- α-cristobalite SiO2(101) (4.9 single silanols per nm²) with adsorbed FNO, coverage 0.61 per nm², intact: rev-vdW-DF2//r2SCAN+rVV10 (remark: the same calculation in r2SCAN+rVV10 missed its lab check) adsorption energy, negative when adsorption is favourable -0.46 eV
- α-Al2O3, arsenic substituting for aluminum (As(Al)), charge +1, spin 1/2, about C3 symmetry: PBEsol on HSE06 geometries (remark: this charge is never the stable one) total spin population on the Al atoms 0.02 electrons, total spin population on the As atoms 0.28 electrons, total spin population on the O atoms 0.70 electrons
- aqueous-phase [Ti(C4H3O6)(OH)2(H2O)]−, distorted octahedral, singlet, ligand bound by 1 alcohol O and 2 carboxyl O, protonated at alcohol O; ligand, in any protonation state: L-tartrate: ωB97M-V/SMD//B3LYP-D4 with no outer waters IAO partial charge of Ti 1.48 e, intrinsic atomic orbital charge on the L-tartrate ligand -1.91 e, IAO charge per coordinated OH group (avg.) -0.38 e, net charge of the inner-sphere water molecule in the intrinsic atomic orbital basis 0.19 e, max q_IAO(H) 0.443 e
- CH3OH* → CH3O* + H* on Mo(110) already carrying 2.7 × 10¹⁴ CH2CHCH2/cm², 1.12 nm² cell: rev-vdW-DF2 stretched O-H bond length in the TS geometry (bond breaking) 1.16 Å, magnitude of the imaginary vibrational wavenumber at the saddle point, slab kept rigid 805 1/cm, net charge on the adsorbate at the saddle point (Bader partitioning) -0.36 e, zero-point energy contribution to the forward activation barrier -0.18 eV
- bixbyite In2O3 (space group Ia-3, cubic), Br(i) diffusion, path: the lowest for long-range travel, charge +1: HSE06 (remark: a rival form or path lies close; not checked against measurements) activation volume for migration (positive when the barrier increases with pressure) 0.7 Å^3, rate of change of the diffusion barrier with equibiaxial tensile strain in the (001) plane, lowest value over orientations -82 meV/%, strain derivative of the migration barrier for biaxial strain in the (001) plane (tensile positive), maximum over orientations 100 meV/%, min. dE_m/dε over orientations (uniaxial stress ∥ [110], tensile ε > 0) -57 meV/%, (∂E_m/∂ε)_max over orientations, uniaxial stress along [110], tension positive 65 meV/%
- P substituting for Al at the coincidence interface of RuAl(110) with Ti-terminated TiN(111), one solute atom per 1.64 nm², matched at 13:21 surface cells, rotated by 11.3°, TiN strained by 1.7% and -1.2%: r²SCAN (remark: this method missed its lab check; an idealized interface, with no sites tried inside the TiN; the conductor would break within itself first) free-surface minus interface segregation energy per solute atom (Rice-Wang, negative = embrittling), with the solute on the RuAl fracture surface 0.05 eV, change in ideal work of separation per unit area on solute segregation, solute remaining on the RuAl surface 0.00 J/m2
- gas-phase dissociative electron attachment e⁻ + CF3C≡CF → CF3⁻ + C2F, parent molecule: tetrafluoropropyne: CCSD(T)//ωB97X-D3(BJ) (remark: not checked against measurements) thermochemical threshold E_th(0 K) 3.64 eV
- reaction RuO(dmbd)* → RuO* + dmbd* on Ru(10-11), dmbd: 2,3-dimethylbutadiene: RPBE//rev-vdW-DF2 (remark: this method puts whole depositions too far uphill) reaction energy for separately adsorbed reactants and products -0.18 eV
- gaseous Ir(CO)(NO), name: carbonyl(nitrosyl)iridium: B2GP-PLYP-D3(BJ)//ωB97X-D3(BJ) (remark: not checked against measurements; the double hybrid and the other functionals disagree) adiabatic electron affinity (AEA) 0.76 eV
- clean iridium (111) surface, reaction BuSH → SBu* + H* (by S-H scission; BuSH = butanethiol), 1.02 nm² cell: r2SCAN+rVV10 q_B(reacting S, TS) from Bader charge analysis -0.04 e, q_B(reacting H, TS) from Bader charge analysis 0.06 e
- SiC (space group P63mc), Si vacancy at the Si core of the basal 90° Shockley partial, 4H polytype, Burgers vector 1/3⟨1-100⟩, line along ⟨11-20⟩, glide plane (0001), core structure: glide set, with the single-period reconstruction, one defect per 12.3 Å of line: HSE06 on r2SCAN geometries (remark: the same calculation in r2SCAN missed its lab check in Si; may include the metastable core's own relaxation; a neighbour fills the vacancy at the core or in the bulk) E_b to the dislocation (q = +1, E_b > 0 attractive) 3.81 eV, E_b to the dislocation (q = +2, E_b > 0 attractive) 3.63 eV, E_b to the dislocation (q = -1, E_b > 0 attractive) 4.04 eV
- gaseous Ta(OH)⁺, cation of: hydroxotantalum: ωB97M-V//ωB97X-D3(BJ) (remark: a ground state's spin is unsure) ground state multiplicity M 4